According to LAK + Landauer transport, B solute at the Σ9 (114)[1-10] STGB in bcc Mo (interstitial, 2.37 solute atoms/nm²) (remark: the same calculation in r2SCAN missed its lab check on pure metals' clean boundaries; may not be converged) has a ΔγGB (specific resistance change from the clean GB) of 0.014 fΩ m², an AR of 0.971 fΩ m², a mean probability of electron backscattering at the interface of 53.5 % and an areal Landauer conductance of 0.5511 ×10¹⁵ S/m².

At the LAK + Landauer transport level, the Al-decorated Σ3(112)/[1-10] STGB in fcc-Cu (replacing Cu, 1.6 solute atoms per nm²) (remark: the same calculation in r2SCAN missed its lab check on pure metals' clean boundaries; may not be converged) shows a ΔγGB (specific resistance change from the clean GB) of 0.034 fΩ m², an AR of 0.143 fΩ m², a mean probability of electron backscattering at the interface of 13.8 % and an areal Landauer conductance of 0.9696 ×10¹⁵ S/m².

At the r2SCAN + Landauer transport level, Ti at a (10-13)[1-210] STGB in hcp Ru (replacing Ru, 2.25 solute atoms per nm²) (remark: this method missed its lab check on pure metals' clean boundaries; may not be converged) shows a ΔγGB (specific resistance change from the clean GB) of 0.12 fΩ m², an AR of 0.439 fΩ m², a mean probability of electron backscattering at the interface of 43.5 % and an areal Landauer conductance of 0.9921 ×10¹⁵ S/m².

At the PBEsol + Landauer transport level, the P-decorated Σ3(112)/[1-10] STGB in fcc-Rh (interstitial, 1.41 solute atoms/nm²) (remark: the same calculation in r2SCAN missed its lab check on pure metals' clean boundaries; may not be converged) shows a ΔγGB (specific resistance change from the clean GB) of -0.016 fΩ m², an AR of 0.370 fΩ m², a mean probability of electron backscattering at the interface of 45.9 % and an areal Landauer conductance of 1.242 ×10¹⁵ S/m².

According to LAK + Landauer transport, substitutional Cu on the Al site of the Σ9(221)[1-10] symmetric tilt grain boundary in CsCl-type NiAl (GB solute coverage = 4.06 atoms nm⁻²) (remark: the same calculation in r2SCAN missed its lab check on pure metals' clean boundaries; a lower structure may exist; may not be converged) has a ΔγGB (specific resistance change from the clean GB) of -0.010 fΩ m², an AR of 1.17 fΩ m², a mean probability of electron backscattering at the interface of 55.2 % and an areal Landauer conductance of 0.4732 ×10¹⁵ S/m².

According to r2SCAN + Landauer transport, θ-CuAl2 (101)[010] STGB containing Cu substituted for Al (GB solute coverage = 1.08 atoms nm⁻²) (remark: this method missed its lab check on pure metals' clean boundaries; a lower structure of the clean boundary exists; may not be converged) has a ΔγGB (specific resistance change from the clean GB) of -0.024 fΩ m², an AR of 0.645 fΩ m², a mean probability of electron backscattering at the interface of 38.6 % and an areal Landauer conductance of 0.5991 ×10¹⁵ S/m².

At the LAK + Landauer transport level, the fcc Ir Σ7(321)[-111] symmetric tilt GB with Cl solute (replacing Ir, 1.21 solute atoms per nm²) (remark: the same calculation in r2SCAN missed its lab check on pure metals' clean boundaries; may not be converged) shows a ΔγGB (specific resistance change from the clean GB) of -0.005 fΩ m², an AR of 0.811 fΩ m², a mean probability of electron backscattering at the interface of 61.5 % and an areal Landauer conductance of 0.7585 ×10¹⁵ S/m².